First-principles data

crystal & system & functional & remark & log10 of the number of barrier crossings per second per free site from the gas at 1 Torr and 400 °C & log10 of the number of barrier crossings per second per free site from the gas at 1 Torr and 600 °C & log10 of the number of barrier crossings per second per free site from the gas at 1 Torr and 800 °C & log10 of the number of barrier crossings per second per free site from the gas at 1 Torr and 1000 °C & decadic logarithm of the unimolecular rate constant (s⁻¹) for reaction of the adsorbed complex at 400 °C & decadic logarithm of the unimolecular rate constant (s⁻¹) for reaction of the adsorbed complex at 600 °C \\
\hline
otherwise chlorine-terminated Si(001)-2×1 surface & reaction SiCl4(g) → SiCl3* + Cl* (dissociative adsorption) at the two atoms of one dimer (bare Si and bare Si), A_cell = 2.36 nm² & transition-state theory on r2SCAN+rVV10 & this method missed its lab check on barriers & 0.1 & 0.4 & 0.7 & 0.9 & 7.7 & 8.7 \\